Computed values

* Bi2SrBa2 (space group P-3m1, trigonal): HSE06 calculated energy band gap 0.5 eV
* RhNaRb2I6 (space group P-3m1, trigonal): r2SCAN calculated energy band gap 1.5 eV
* AuAgCs2Te2 (space group P-6m2, hexagonal), +1% uniaxial deformation along [0001], cell otherwise fixed: r²SCAN50 calculated energy band gap 2.6 eV
* Ca4OS3 (space group Pmn21, orthorhombic): HSE06 calculated energy band gap 3.9 eV
* Al2S2Se (space group Cc, monoclinic), in the Ga2S2Se lattice: PBEsol calculated energy band gap 2.7 eV
* CaGeO3 perovskite (space group Pnma), -1.5% biaxial strain in the (100) plane: r²SCAN+D3(BJ) calculated energy band gap 3.2 eV
* Be5STe4 (space group R3m, rhombohedral), (10-10)-plane biaxial strain: +2%, cell clamped out of plane: HSEsol calculated energy band gap 2.3 eV
* KYF4 (space group P4/mmm): TPSS calculated energy band gap 7.2 eV
* Cu2CaSiS4 (space group I-42m, tetragonal), uniaxial strain ε = +0.8% along [100]: RS-DDH calculated energy band gap 3.1 eV
* ZrY2MgN4 (space group I-42m, tetragonal): HSE06 calculated energy band gap 3.0 eV
* gallium(III) arsenate (GaAsO4) (space group I41/amd, tetragonal): PBEsol (remark: doubtful: two programs disagree under PBEsol) calculated energy band gap 1.6 eV
* Zn4SeSPo2 (space group I-4): HSE06 calculated energy band gap 1.2 eV
* Ag3AlGa2O6 (space group C2/m), -1% uniaxial strain along [001]: PBEsol calculated energy band gap 1.0 eV
* AlBF4 (space group I-42m, tetragonal): PBEsol calculated energy band gap 3.4 eV
* Mo4ZrNb (space group F-43m, cubic): HSE06 calculated energy band gap 0.0 eV
* Ga2Rh2Y (space group Fmmm, orthorhombic): HISS calculated energy band gap 0.0 eV